Hf3 N6 Ti2 Zr1 (P4/mmm), neutral N vacancy (V(N)) (next to 2 Hf and 4 Ti), periodic cell with 48 atoms by DFT (LDA) → DOS within ~0.4 eV of E_F 0.388 states/eV per atom
Al1 Na1 Se2 (I4̄2d) by DFT (LDA) → formation enthalpy -1.0 eV/atom